Calculated properties

Task: estimate the TM result for the Ru3Ga2Al(010) surface (Cmmm) (12.7 Å film).
Answer: density of electronic states g(E) within roughly 0.2 eV on either side of the Fermi level 0.996 states/eV per atom

Q: What does DFT-r2SCAN give for the (001) surface of Ti5Ni6Al (Immm) (12.0 Å film)?
A: The density of electronic states g(E) within roughly 0.2 eV on either side of the Fermi level is 1.126 states/eV per atom.

Task: estimate the DFT-HSE06 result for a (10-10) film of Ca2Cu3 (about 11 Å thick) (remark: doubtful).
Answer: density of electronic states g(E) within roughly 0.2 eV on either side of the Fermi level 0.476 states/eV per atom

Q: What does DFT-r2SCAN give for the (100) surface of MgZrRh (Pnma) (11.1 Å film)?
A: The density of electronic states g(E) within roughly 0.2 eV on either side of the Fermi level is 0.590 states/eV per atom.

Task: estimate the DFT-PBEsol result for the Au3SnSb2(100) surface (I4/mmm) (8.0 Å film) (remark: doubtful).
Answer: density of electronic states g(E) within roughly 0.2 eV on either side of the Fermi level 0.473 states/eV per atom

Task: estimate the r2SCAN+SOC result for the Ba2PdGe(11-20) surface (R3m) (6.7 Å film).
Answer: density of electronic states g(E) within roughly 0.2 eV on either side of the Fermi level 1.030 states/eV per atom

Q: What does DFT-r2SCAN give for Sc2Ti2Sn2O (I4/mmm)?
A: The density of electronic states g(E) within roughly 0.2 eV on either side of the Fermi level is 0.860 states/eV per atom.

Task: estimate the rVV10 result for a sheet of Fe2Te (P-3m1) (2 layers).
Answer: density of electronic states g(E) within roughly 0.2 eV on either side of the Fermi level 0.998 states/eV per atom, spin polarization near the Fermi level -32.27 %, largest single-site spin moment (m_max) 2.166 μ_B and orbital moment m_orb of the most strongly magnetic element 0.044 μ_B

Task: estimate the DFT-r2SCAN result for Co2Al3 (R-3m).
Answer: density of electronic states g(E) within roughly 0.2 eV on either side of the Fermi level 0.585 states/eV per atom, spin polarization near the Fermi level -47.87 % and largest single-site spin moment (m_max) 1.089 μ_B

Q: What does HISS give for the NbWMo2(100) surface (Immm) (6.3 Å film)?
A: The density of electronic states g(E) within roughly 0.2 eV on either side of the Fermi level is 0.579 states/eV per atom.

Q: What does DFT-PBEsol give for the (110) surface of Ga-III (I4/mmm) (10.0 Å film) (remark: doubtful)?
A: The density of electronic states g(E) within roughly 0.2 eV on either side of the Fermi level is 0.541 states/eV per atom.

Task: estimate the DFT-HSE06 result for the TiNi4P2(001) surface (P4_2/mnm) (3.5 Å film).
Answer: density of electronic states g(E) within roughly 0.2 eV on either side of the Fermi level 0.654 states/eV per atom

Q: What does DFT-r2SCAN give for ZnSnSbBi (R3m)?
A: The density of electronic states g(E) within roughly 0.2 eV on either side of the Fermi level is 0.161 states/eV per atom and the average Fermi velocity is 5.518 10⁵ m/s.

Task: estimate the DFT-r2SCAN result for PtAl4Si (R-3m).
Answer: density of electronic states g(E) within roughly 0.2 eV on either side of the Fermi level 0.286 states/eV per atom

Task: estimate the SG4 result for the Nb2Mo(100) surface (I4/mmm) (8.0 Å film).
Answer: density of electronic states g(E) within roughly 0.2 eV on either side of the Fermi level 1.041 states/eV per atom

Q: What does DFT-PBEsol give for the (110) surface of MnP-type PdGe (Pnma) (6.1 Å film)?
A: The density of electronic states g(E) within roughly 0.2 eV on either side of the Fermi level is 0.466 states/eV per atom.

Q: What does HISS give for the Y4ScAu5(110) surface (P4/mmm) (7.4 Å film)?
A: The density of electronic states g(E) within roughly 0.2 eV on either side of the Fermi level is 0.696 states/eV per atom.

Task: estimate the DFT-PBEsol result for the Ti3MnPd4(110) surface (P4/mmm) (6.5 Å film).
Answer: density of electronic states g(E) within roughly 0.2 eV on either side of the Fermi level 1.033 states/eV per atom, spin polarization near the Fermi level -21.09 % and largest single-site spin moment (m_max) 2.122 μ_B

Q: What does DFT-r2SCAN give for the PtPd2Ge4(10-11) surface (R-3m) (13.5 Å film)?
A: The density of electronic states g(E) within roughly 0.2 eV on either side of the Fermi level is 0.360 states/eV per atom.

Task: estimate the DFT-r2SCAN result for the SrCu3Si2(10-10) surface (P6_3/mmc) (3.5 Å film).
Answer: density of electronic states g(E) within roughly 0.2 eV on either side of the Fermi level 0.242 states/eV per atom

Task: estimate the HISS result for the ZrAuIn(11-20) surface (P6_3mc) (11.4 Å film).
Answer: density of electronic states g(E) within roughly 0.2 eV on either side of the Fermi level 0.474 states/eV per atom

Task: estimate the MS1 result for the V3Si2(100) surface (P4/mbm) (6.3 Å film).
Answer: density of electronic states g(E) within roughly 0.2 eV on either side of the Fermi level 0.994 states/eV per atom

Q: What does DFT-PBEsol give for the ZrTa2(10-10) surface (P6_3/mmc) (4.8 Å film)?
A: The density of electronic states g(E) within roughly 0.2 eV on either side of the Fermi level is 1.351 states/eV per atom.

Q: What does optB88-vdW give for a (001) film of ordered Sc0.6Ga0.4N (about 8 Å thick ({110} on the underlying cubic axes), with P for the outermost N)?
A: The density of electronic states g(E) within roughly 0.2 eV on either side of the Fermi level is 0.238 states/eV per atom.